Calculated properties

crystal; symmetry; system; functional; density of states within about 0.2 eV of the Fermi energy [states/eV per atom]
AuInSn2; I4/mmm; keeping the AuAg2In lattice; r2SCAN+D3(BJ)-ATM; 0.343